Computed values

compound & system & functional & remark & energy of the product state with respect to the non-interacting reactants [eV] \\
\hline
dimerized Si$_{0.5}$Ge$_{0.5}$(100)-(2×1) with all dimer atoms singly capped by fluorine & etch step H(g) → H (on the site's neighbour Si), with the surface's Si-Si parted (the first reaction of H• near the Ge-Si back bond of (*Ge)(*Si)(*SiF)GeF), near the site: one Si that starts bonded to Si at 2.34, Si at 2.37, Si at 2.37 and Ge at 2.40 Å, 1.22 nm² cell & r²SCAN+rVV10 & not checked against measurements; one random arrangement of the alloy & -1.06 \\